First-principles data

* RuCoIr in I4mm: GGA-PBEsol mean atomic volume 12.6 Å3/atom